When fluorite-type AuIn2 (+2% biaxial strain in the (111) plane) is calculated with r2SCAN meta-GGA, the min. optical phonon freq. at Γ (imag. as negative) is 107.5 cm-1, the ρph(300 K) in the ab plane is 8.870 μΩ·cm, the ρph(300 K) along c is 9.040 μΩ·cm, the λ is 0.457 and the electronic MFP λe (T = 300 K) is 13.55 nm. In the lab, unstrained AuIn2 (Fm-3m) shows a resistivity of 6.3 μΩ cm (273 K).
We ran DFT (PBEsol) on ZrSiC2 in R3m and found that its min. optical phonon freq. at Γ (imag. as negative) is -109.2 cm-1.